DFT results

Formula  Space group  Theory  Remark  Result
orthorhombic HfZr<sub>2</sub>(310) slab  Cmcm  r2SCAN meta-GGA  -  surface energy 1.90 J m⁻²
HgBeSiO4  I-4  r2SCAN meta-GGA  -  bulk modulus K 122 GPa
monoclinic TaGaAs  C2/m  r2SCAN meta-GGA  -  cell volume per atom 16.3 Å^3/atom
Zr2ZnC  P63/mmc  r2SCAN meta-GGA  -  formation energy -0.58 eV/atom
triclinic KNa<sub>2</sub>Ge<sub>3</sub>S<sub>6</sub>  P-1  HSE06 hybrid DFT  -  magnetic moment 0.00 Bohr magnetons per atom
wolframite-type NiWO<sub>4</sub>  -  r2SCAN+U  -  density ρ 7.91 g/cm3
orthorhombic Co<sub>2</sub>Ni<sub>2</sub>N  Pmma  a learned potential, on slabs that it relaxed and DFT didn't  -  ⟨γ⟩_Wulff (MLIP-relaxed slabs, not DFT-relaxed) 1.61 J m⁻²; area fraction of the dominant facet family in the Wulff shape (MLIP-relaxed slabs, no DFT relaxation) 45 %; flatness of the Wulff construction from slabs optimized with a machine-learned interatomic potential and not with DFT 1.89; equilibrium crystal shape (ECS) elongation from MLFF-relaxed slabs without DFT relaxation 1.12; sphericity Ψ of the Wulff construction from slabs optimized with a machine-learned interatomic potential and not with DFT 0.85
monoclinic TlSr<sub>16</sub>Hf<sub>7</sub>O<sub>32</sub>  P2/m  r2SCAN meta-GGA  the magnetic order is undecided  magnetic moment 0.02 Bohr magnetons per atom